DFT results

Crystal, Case, Functional, Remark, Length of the breaking C-O bond in the transition state [angstrom], "ν‡ (magnitude of the imaginary frequency, fixed slab) [cm⁻¹]", Bader charge on the adsorbate in the transition state (net) [e], ZPE(TS) − ZPE(reactant state) [eV]
the reaction HCOOH* → HCO* + OH* on Ir(211) precovered with 1.6 acac per nm², "1.82 nm² cell, acac: acetylacetonate", rev-vdW-DF2, "the layer has a lower arrangement that the search missed; counts from the reactant's rearranged layer; the top may be too high, as its layer is in a higher form than the reactant's; the search may have missed a lower arrangement of the layer", 1.85, 286, -0.61, -0.05